DFT results

## ZrGeSi<sub>4</sub>O<sub>12</sub> in No. 21
DFT (PBE) results
remark: doubtful: it includes the strain energy of another functional's geometry
energy of mixing from ZrSi2O6 and GeSi2O6 in the C222 structure: 9.057 meV/atom